First-principles data

Within r2SCAN, orthorhombic TiSi (space group No. 65) (+0.5% uniaxial strain along [001]) is found to have a volume of 14.4 Å³/atom.

Within r2SCAN, tetragonal YMn2P2 (space group No. 139) (remark: doubtful: it relaxed to a cell whose proportions differ from the given one's by over 8%) is found to have a volume of 14.8 Å³/atom.